BaBiO3 (space group P-1), Se atom occupying a Bi lattice site (site 2 of 2), 1 of 6 replaced
functional: r2SCAN
average DOS within approximately ±0.4 eV of the Fermi level: 0.081 states/eV per atom

ZrTeS4 (space group P2/m), 2D slab, number of layers: 2
functional: HSE06+D3
theoretical VBM–CBM gap: 1.7 eV